DFT results

* SnGe2 (space group P-3m1), +0.5% biaxial strain in the (0001) plane: r2SCAN+SOC DOS within ~0.2 eV of E<sub>F</sub> 0.033 states/eV per atom, strain energy E<sub>s</sub> 0.562 meV atom⁻¹, mean in-plane normal stress in the tension-positive convention 0.671 GPa
* SrRhAl6 (space group P4/mmm): HSE12s DOS within ~0.2 eV of E<sub>F</sub> 0.319 states/eV per atom
* GeTi (space group Pnma): r2SCAN+D3(BJ)-ATM DOS within ~0.2 eV of E<sub>F</sub> 0.286 states/eV per atom
* Mg2HfZrPt4 (space group P4/mmm): DFT-r2SCAN DOS within ~0.2 eV of E<sub>F</sub> 0.464 states/eV per atom
* InSnY<sub>2</sub> (space group Amm2): optB88-vdW DOS within ~0.2 eV of E<sub>F</sub> 0.755 states/eV per atom, average Fermi velocity 3.447 10⁵ m/s
* CGeV<sub>2</sub> (space group R3m): DFT-r2SCAN DOS within ~0.2 eV of E<sub>F</sub> 0.645 states/eV per atom, average Fermi velocity 2.946 10⁵ m/s, intraband plasma frequency ω<sub>p</sub> (isotropic average) 3.949 eV, intraband plasma energy for polarisation parallel to the basal plane 4.273 eV, Drude ħω_p (c-axis component) 3.204 eV, orientation-averaged ρλ product 12.70 10⁻¹⁶ Ω m²
* WC-type CMo, -2% equibiaxial strain in (0001): DFT-HSE06 DOS within ~0.2 eV of E<sub>F</sub> 0.148 states/eV per atom, strain energy E<sub>s</sub> 23.66 meV atom⁻¹, mean in-plane normal stress in the tension-positive convention -19.42 GPa
* Ca<sub>2</sub>Cu<sub>3</sub>Sb (space group R-3m): r2SCAN+D3(BJ) DOS within ~0.2 eV of E<sub>F</sub> 0.449 states/eV per atom
* BaAl2SiSn (space group P3m1): DFT-HSE06 DOS within ~0.2 eV of E<sub>F</sub> 0.148 states/eV per atom, C<sub>11</sub> 92.69 GPa, C<sub>12</sub> 33.87 GPa, C<sub>13</sub> 27.02 GPa, C<sub>33</sub> 94.00 GPa, C<sub>44</sub> -22.00 GPa
* Au<sub>2</sub>Cu<sub>2</sub>Mg<sub>2</sub>ScZr (space group P-4m2): DFT-r2SCAN DOS within ~0.2 eV of E<sub>F</sub> 0.546 states/eV per atom
* Ca<sub>2</sub>CuO<sub>3</sub> (space group Immm), -2% strain applied along the [100] axis: MS2 DOS within ~0.2 eV of E<sub>F</sub> 0.116 states/eV per atom
* AlLa<sub>2</sub>Y (space group P4/mmm), constrained to the MgLa<sub>2</sub>Y lattice: OFR2 DOS within ~0.2 eV of E<sub>F</sub> 1.528 states/eV per atom, average Fermi velocity 2.578 10⁵ m/s
* MoAgNi2 (space group I4/mmm): DFT-PBEsol DOS within ~0.2 eV of E<sub>F</sub> 1.077 states/eV per atom, average Fermi velocity 1.994 10⁵ m/s, Hill-averaged shear modulus G<sub>H</sub> 51.67 GPa, Young's modulus (Voigt–Reuss–Hill average) 143.8 GPa, intraband plasma frequency ω<sub>p</sub> (isotropic average) 3.222 eV, orientation-averaged ρλ product 11.79 10⁻¹⁶ Ω m²
* NbNiPd (space group I4mm): DFT-r2SCAN DOS within ~0.2 eV of E<sub>F</sub> 0.578 states/eV per atom, average Fermi velocity 3.607 10⁵ m/s
* Au<sub>4</sub>HfMn (space group P4/mmm), at 16 GPa: vdW-DF DOS within ~0.2 eV of E<sub>F</sub> 0.426 states/eV per atom, spin polarization near the Fermi level 11.49 %, maximum site-projected spin moment 3.956 μ_B
* C<sub>2</sub>GeSi<sub>3</sub> (space group I-4m2), +1.5% equibiaxial strain in (100): DFT-r2SCAN DOS within ~0.2 eV of E<sub>F</sub> 0.158 states/eV per atom, intraband plasma frequency ω<sub>p</sub> (isotropic average) 3.957 eV, orientation-averaged ρλ product 25.02 10⁻¹⁶ Ω m², strain energy E<sub>s</sub> 4.697 meV atom⁻¹, mean in-plane normal stress in the tension-positive convention 4.171 GPa
* φ-AgIn<sub>2</sub> (space group I4/mcm): r2SCAN+D4+SOC DOS within ~0.2 eV of E<sub>F</sub> 0.373 states/eV per atom
* F<sub>4</sub>Ta (space group I4/mmm), -2% equibiaxial strain in (001): r2SCAN+D3(BJ) DOS within ~0.2 eV of E<sub>F</sub> 0.490 states/eV per atom, strain energy E<sub>s</sub> 12.17 meV atom⁻¹, mean in-plane normal stress in the tension-positive convention -7.581 GPa
* Bi<sub>2</sub>BrSe<sub>4</sub>Tm (space group P4/mmm): DFT-PBEsol DOS within ~0.2 eV of E<sub>F</sub> 1.033 states/eV per atom, spin polarization near the Fermi level -77.70 %, maximum site-projected spin moment 1.477 μ_B
* ZnZr (space group P4/mmm): BEEF-vdW DOS within ~0.2 eV of E<sub>F</sub> 0.319 states/eV per atom, c-axis resistivity–mean free path product 51.95 10⁻¹⁶ Ω m²
* Ca2IrNi (space group R3m), on the lattice of Sr2IrNi: r2SCAN+rVV10 DOS within ~0.2 eV of E<sub>F</sub> 1.034 states/eV per atom, average Fermi velocity 2.321 10⁵ m/s
* Fe<sub>3</sub>Zn (space group Pm-3m): DFT-HSE06 DOS within ~0.2 eV of E<sub>F</sub> 0.713 states/eV per atom, spin polarization near the Fermi level -70.28 %, maximum site-projected spin moment 3.125 μ_B
* Al<sub>4</sub>CuPtSc<sub>2</sub> (space group Amm2): DFT-r2SCAN DOS within ~0.2 eV of E<sub>F</sub> 0.273 states/eV per atom
* Ru<sub>2</sub>W (space group P6<sub>3</sub>/mmc): DFT-PBEsol DOS within ~0.2 eV of E<sub>F</sub> 0.901 states/eV per atom, intraband plasma frequency ω<sub>p</sub> (isotropic average) 6.630 eV, intraband plasma energy for polarisation parallel to the basal plane 6.834 eV, Drude ħω_p (c-axis component) 6.202 eV, orientation-averaged ρλ product 6.123 10⁻¹⁶ Ω m², ρ<sub>0λ</sub> within the basal plane 5.816 10⁻¹⁶ Ω m²
* ScTi<sub>3</sub> (space group Cmcm): rev-vdW-DF2 DOS within ~0.2 eV of E<sub>F</sub> 0.933 states/eV per atom
* C<sub>3</sub>SiTiV (space group P3m1): HISS DOS within ~0.2 eV of E<sub>F</sub> 0.226 states/eV per atom
* ZrTiTe4 (space group C2/m): rVV10 DOS within ~0.2 eV of E<sub>F</sub> 0.413 states/eV per atom
* FeS (space group P4/nmm): r2SCAN-L DOS within ~0.2 eV of E<sub>F</sub> 0.487 states/eV per atom, average Fermi velocity 3.252 10⁵ m/s
* MoPt<sub>2</sub>W (space group P4/mmm): DFT-PBEsol DOS within ~0.2 eV of E<sub>F</sub> 0.821 states/eV per atom, average Fermi velocity 3.205 10⁵ m/s, Hill-averaged shear modulus G<sub>H</sub> 162.9 GPa, Young's modulus (Voigt–Reuss–Hill average) 416.6 GPa, intraband plasma frequency ω<sub>p</sub> (isotropic average) 5.080 eV, intraband plasma energy for polarisation parallel to the basal plane 4.854 eV
* CaMgZn2Cd (space group I-4m2): r2SCAN+D4 DOS within ~0.2 eV of E<sub>F</sub> 0.480 states/eV per atom
* CaMgZnAl (space group F-43m): DFT-r2SCAN DOS within ~0.2 eV of E<sub>F</sub> 0.279 states/eV per atom, average Fermi velocity 10.01 10⁵ m/s
* Au<sub>2</sub>Cd<sub>2</sub>MgY (space group P-3m1), +1% equibiaxial strain in (0001): HSE12 DOS within ~0.2 eV of E<sub>F</sub> 0.371 states/eV per atom, strain energy E<sub>s</sub> 2.610 meV atom⁻¹, mean in-plane normal stress in the tension-positive convention 1.966 GPa